DFT results

Crystal & Case & Theory & Remark & Adsorption energy before reaction (negative if bound) [eV] \\
\hline
α-cristobalite SiO2(101) with 4.9 single silanols per nm² & reaction O-La(C5H5)2* + O3 → O-La(C5H5)(C5H5O3)* (oxidant's insertion; following O-H* + LaCp3 → O-La(C5H5)2* + CpH; the grafted La is bonded to two O and two OH of the surface), 1.63 nm² cell & HSE06-D3(BJ)//r²SCAN+rVV10 & not checked against measurements; its electronic state is in doubt & -0.06 \\